DFT results

ωB97X-D3(BJ) gives gaseous PCl2(NEtMe)⁻ (doublet, anion of: dichloro(ethylmethylamino)phosphine) a shortest distance from the central phosphorus atom to a ligand chlorine atom of 2.368 angstrom, a longest P–Cl distance from the central atom to a ligand of 2.530 angstrom, a r(P-N) of 1.677 angstrom, a Cl-P-Cl bond angle of 163 °, a min ∠Cl-P-N of 93 ° and a ∠(Cl–P–N)_max of 94 °.
PBE0-D3(BJ) gives gaseous PCl2(NH2) a smallest P-Cl interatomic distance, central atom to ligand of 2.057 angstrom, a longest phosphorus-chlorine distance from centre to ligand of 2.091 angstrom, a P-L bond length (L bound through N) of 1.663 angstrom, an IAO net atomic charge on the central phosphorus atom of 0.83 e and a Bader charge of the central P atom of 1.83 e.